* Mn3Ga2Al (No. 123), (103) surface: r2SCAN work function 4.6 eV
* MgScCrS4 (No. 74): r2SCAN mean free path above which phonons carry half of the heat at 300 K (Boltzmann transport, r²SCAN) 135.3 nm, four-phonon scattering fraction for heat-carrying modes at 300 K from the Boltzmann transport equation with r2SCAN 5.6 %
* Ba2Ga3Sn (No. 69): r2SCAN average volume per atom 30 Å^3/atom
* ε-niobium(III) nitride, (10-10) surface: r2SCAN specific surface energy 1.4 J m⁻²
* CeZnGe (P63/mmc): r2SCAN (remark: the magnetic order is undecided) maximum local moment m_max 1.05 Bohr magnetons, magnetization 0.00 T, spin polarization ratio at the Fermi energy (absolute value) 0.00 %, min(E_non-FM) − E_FM 0.0 meV per magnetic atom
* HfTi3N4 (No. 65), (201) surface: PBEsol specific surface energy 1.5 J m⁻²
* TaPtSi (Pnma): r2SCAN magnetization M 0.0 Bohr magnetons per atom
* Ta4FeGe (No. 125): r²SCAN, with independent particles k_film(248 nm) 2.26, film refractive index at 248 nm 2.55
* Zr2InN (No. 194): G0W0@r²SCAN hot-electron lifetime at 2 eV (G0W0) 6.9 fs, G0W0 electron inelastic mean free path at 2 eV 2.7 nm, G0W0 electron inelastic mean free path at 5 eV 0.5 nm, inelastic lifetime τ of 2 eV holes in the G0W0 approximation 6.8 fs, hole λ_inel (2 eV, G₀W₀) 2.2 nm
* KLa2NbO6 (No. 12): HSE06 average volume per atom 16 Å^3/atom
* Rb5TbO4 (Pmmn): PBEsol, with the gap widened to HSE06's (remark: 4f levels left out) electronic part of the relative permittivity after widening the bandgap to that of HSE06 2.8, static dielectric constant ε_0 with a scissor correction to the HSE06 gap 7.9
* Ca3Pd2Ga2 (Pbcm), (210) surface: r2SCAN specific surface energy 0.9 J m⁻²
* Ta2Ru (No. 139): r²SCAN, for the best-conducting or the mean polarisation (remark: above a zero of ε1 at 1.53 eV that is too damped to count) lowest plasmon energy (best-conducting or mean polarization) 15.85 eV
* half-Heusler HfRhSb (No. 216): HSE06 magnetization M 0.0 Bohr magnetons per atom
* Al2GeO5 (No. 141), (001) surface: r2SCAN specific surface energy 1.3 J m⁻²
* Sb2TeS2 (No. 160), (11-20) surface: r²SCAN+rVV10 specific surface energy 0.4 J m⁻²
* PdAu3 (No. 139): r²SCAN, from the Fermi surface average plasma frequency ω_p 7.13 eV
* HfZr (No. 187), (20-23) surface: r2SCAN specific surface energy 1.9 J m⁻²
* MgZnS2 (No. 33): TASK excess of the minimum direct energy gap over E_g (DFT, TASK functional) 0.00 eV
* SnSi2O6 (No. 15): r2SCAN electronic contribution to the dielectric constant 2.90, lowest Γ-point optical vibrational wavenumber 127 cm⁻¹, highest zone-centre vibrational frequency including the LO shift 1208 cm⁻¹, average frequency of the IR-active modes 269 cm⁻¹
* Mn(SeO3)2 (manganese(IV) selenite) (No. 14): r²SCAN+U average volume per atom 14 Å^3/atom
* BaMoTeO5F2 (No. 14): HSE06 calculated bandgap 3.9 eV
* zinc-blende MgSe (F-43m), wavelength: 193: HSE06 with independent particles, at long wavelengths n(0) (HSE06, IPA) 2.06, Δn(ω→0) (IPA on HSE06 bands) 0.000 [expt.: MgSe (phase not stated): refractive index 2.42 (at 589 nm)]
* Sc5O7 (No. 12), (20-3) surface: PBEsol specific surface energy 1.2 J m⁻²